{"compound": "rhombohedral KClF6", "space_group": "R-3m", "method": "HSE06+BSE", "binding energy of the lowest direct exciton [eV]": 2.781, "energy of the lowest bright exciton [eV]": 2.525}
{"compound": "rhombohedral In4Al3Sb7", "space_group": "R3m", "system": "R3m ordering, 43% unlike pairs", "method": "r²SCAN", "volume [Å³ per atom]": 32.7}